Simulation summary

r²SCANh gives trigonal Ga3AlTeSe3 (P3m1) ((0001) biaxial strain, ε = +1.5%) a calculated smallest direct gap of 1.167 eV.